Computed values

compound, functional, remark, result
amorphous Hf53Y38Zr9 oxynitride with 23% N, r2SCAN with HSE06's shift, a learned potential made the glass, calculated Tauc gap energy E_T 3.86 eV; optical constant n at 633 nm 2.222
a-CoFeB (atomic ratio Co:Fe:B = 60:20:20), r2SCAN, a learned potential made the glass, mass density (ρ) 8.087 g/cm^3; average coordination number Z 12.2; average bond distance 2.423 angstrom; energy of formation 0.0108 eV per atom
"non-crystalline Ge–As–Te–Se (15 at.% Ge, 10 at.% As, 46 at.% Te and 29 at.% Se)", r2SCAN, a learned potential made the glass, low-frequency dielectric constant 17.6
non-crystalline SnInAlGaOx (Sn:In:Al:Ga = 70:18:6:6), r2SCAN with HSE06's shift, a learned potential made the glass, calculated Tauc gap energy E_T 2.22 eV; optical constant n at 633 nm 2.067
non-crystalline ZnSnAlGaOx (Zn:Sn:Al:Ga = 49:29:12:10), r2SCAN+rVV10, a learned potential made the glass, mass density (ρ) 5.658 g/cm^3; Young's modulus 110 GPa; average cation coordination number 4.77; average bond distance 1.980 angstrom; energy of formation -1.89 eV per atom
"non-crystalline Si–As–S (6 at.% Si, 9 at.% As and 85 at.% S)", HSE06, a learned potential made the glass, calculated band gap E_g excluding band-tail states 3.18 eV
non-crystalline TaHfOx (Ta:Hf = 57:43), r2SCAN+rVV10, a learned potential made the glass, mass density (ρ) 8.219 g/cm^3; Young's modulus 115 GPa; average cation coordination number 5.95; average bond distance 2.024 angstrom; energy of formation -3.30 eV per atom
amorphous Si64Al28Zr8 oxynitride with 35% N, r2SCAN with HSE06's shift, a learned potential made the glass, calculated Tauc gap energy E_T 3.95 eV; optical constant n at 633 nm 1.804
"non-crystalline La-Hf-O-N (cation ratio La:Hf = 55:45, N/(N+O) = 0.31)", r2SCAN with HSE06's shift, a learned potential made the glass, calculated Tauc gap energy E_T 3.23 eV; optical constant n at 633 nm 2.300
"non-crystalline Si–Te–S (46 at.% Si, 14 at.% Te and 40 at.% S)", r2SCAN, a learned potential made the glass, low-frequency dielectric constant 7.19
"non-crystalline indium gallium silicon oxide (Ga/(In+Ga+Si) = 0.06, Si/(In+Ga+Si) = 0.06)", r2SCAN+rVV10, a learned potential made the glass, mass density (ρ) 6.536 g/cm^3; Young's modulus 107 GPa; average cation coordination number 5.52; average bond distance 2.127 angstrom; energy of formation -1.87 eV per atom
"non-crystalline Ge–Si–Te–Se (10 at.% Ge, 11 at.% Si, 68 at.% Te and 11 at.% Se)", r2SCAN with HSE06's shift, a learned potential made the glass, optical constant n at 1550 nm 3.981
"non-crystalline Hf-Al-Zr-La-O-N (cation ratio Hf:Al:Zr:La = 57:23:13:7, N/(N+O) = 0.4)", r2SCAN with HSE06's shift, a learned potential made the glass, calculated Tauc gap energy E_T 3.55 eV; optical constant n at 633 nm 2.290
"non-crystalline In–Ge–Sb–Te (20 at.% In, 8 at.% Ge, 32 at.% Sb and 40 at.% Te)", r2SCAN+rVV10, a learned potential made the glass, mass density (ρ) 5.998 g/cm^3; Young's modulus 29.9 GPa; average coordination number Z 3.20; average bond distance 2.878 angstrom; energy of formation -0.0784 eV per atom
amorphous Zr66Ti14Si12Al8 oxide, r2SCAN with HSE06's shift, a learned potential made the glass, calculated Tauc gap energy E_T 4.48 eV; optical constant n at 633 nm 2.107
"non-crystalline Si-Y-O-N (cation ratio Si:Y = 90:10, N/(N+O) = 0.48)", r2SCAN, a learned potential made the glass, low-frequency dielectric constant 6.93
non-crystalline tantalum lead oxide (Pb/(Ta+Pb) = 0.2), r2SCAN+rVV10, a learned potential made the glass, mass density (ρ) 7.761 g/cm^3; Young's modulus 70.4 GPa; average cation coordination number 5.70; average bond distance 2.090 angstrom; energy of formation -2.82 eV per atom
"non-crystalline Sb–Te–Se (40 at.% Sb, 12 at.% Te and 48 at.% Se)", r2SCAN, a learned potential made the glass, low-frequency dielectric constant 36.0
"non-crystalline Hf-Al-O-N (cation ratio Hf:Al = 85:15, N/(N+O) = 0.13)", r2SCAN, a learned potential made the glass, low-frequency dielectric constant 20.7
non-crystalline HfTiYOx (Hf:Ti:Y = 58:25:17), r2SCAN, a learned potential made the glass, low-frequency dielectric constant 20.9
amorphous Ga33Si30Sn21Mg16 oxide, r2SCAN with HSE06's shift, a learned potential made the glass, optical constant n at 633 nm 1.748
amorphous Si92Mg8 oxynitride with 55% N, r2SCAN, a learned potential made the glass, low-frequency dielectric constant 7.37
amorphous Sb60Ge10Se30, r2SCAN+rVV10, a learned potential made the glass, mass density (ρ) 5.661 g/cm^3; Young's modulus 28.1 GPa; average coordination number Z 2.94; average bond distance 2.748 angstrom; energy of formation -0.00299 eV per atom
non-crystalline GaInSnZnOx (Ga:In:Sn:Zn = 32:24:24:20), r2SCAN with HSE06's shift, a learned potential made the glass, optical constant n at 633 nm 2.023
"non-crystalline As–Sb–Te–Se (12 at.% As, 19 at.% Sb, 38 at.% Te and 31 at.% Se)", r2SCAN with HSE06's shift, "a learned potential made the glass; this method failed a lab check: Tauc gap, between like materials", calculated Tauc gap energy E_T 0.885 eV
"non-crystalline Ge–Te–Se (31 at.% Ge, 55.2 at.% Te and 13.8 at.% Se)", r2SCAN+D3, a learned potential made the glass, ΔE_f 0.00665 eV per atom
non-crystalline ZrTiNbOx (Zr:Ti:Nb = 43:38:19), r2SCAN with HSE06's shift, a learned potential made the glass, calculated Tauc gap energy E_T 4.20 eV; optical constant n at 633 nm 2.284
"non-crystalline Si-Mg-O-N (cation ratio Si:Mg = 93:7, N/(N+O) = 0.4)", r2SCAN, a learned potential made the glass, low-frequency dielectric constant 5.93
amorphous Si62Ti22Ca16 oxide, r2SCAN, a learned potential made the glass, low-frequency dielectric constant 8.22
"non-crystalline Ge–As–Se (6 at.% Ge, 5 at.% As and 89 at.% Se)", r2SCAN with HSE06's shift, a learned potential made the glass, optical constant n at 1550 nm 2.668
non-crystalline LaHfTaOx (La:Hf:Ta = 61:34:5), r2SCAN+rVV10, a learned potential made the glass, mass density (ρ) 7.519 g/cm^3; Young's modulus 108 GPa; average cation coordination number 6.72; average bond distance 2.354 angstrom; energy of formation -3.74 eV per atom
"non-crystalline SiN (atomic ratio Si:N = 93:7, density 2.264 g/cm³)", r2SCAN, a learned potential made the glass, low-frequency dielectric constant 15.4